| Formula | Case | Method | Remark | Zn 1s XPS binding energy shift (initial-state approximation) referenced to the mean of all Zn sites in the defect-free film [eV] | Initial-state Zn 1s core-level binding energy shift relative to the same atom in the defect-free structure [eV] |
|---|---|---|---|---|---|
| a-InGaZnO4 (low density, 4.75 g/cc) | Zn atom (bonded to 4 O; 3.69 Å from the defect) at an O vacancy holding two H (charge +2; as one H on metal and a hydroxyl; the missing O was bonded to 1 In and 3 Zn; nearest metals Zn at 1.9 Å, In at 1.9 Å, Zn at 2.0 Å, Zn at 3.1 Å and Zn at 3.2 Å) | r²SCAN | not checked against measurements; a learned potential made the glass; without the cell's charged background, about 0.2 eV higher per unit of positive charge; with the core hole its sign may differ | -0.12 | 0.02 |